N vacancy with added H and F near the interface of Si3N4 on the polar faces of GaN, GaN(0001)/a-Si3N4, Ga face, interface 1, distance 1.2 Å into a-Si3N4; HISS (remark: one site in one model; shallow levels aren't counted); stable charge with the Fermi level at the VBM of GaN: 3 e; stable charge with the Fermi level at the CBM of GaN: 1 e
N_O substitutional defect near the Al2SiO5/GaN(0001) interface, a-Al2SiO5/GaN(0001) (Ga face) interface 1, site in the a-Al2SiO5 0.8 Å from the interface, 2 Al + 1 Ga neighbours; r2SCAN meta-GGA (remark: one site in one model; shallow levels aren't counted); stable charge with the Fermi level at the VBM of GaN: 2 e; stable charge with the Fermi level at the CBM of GaN: -1 e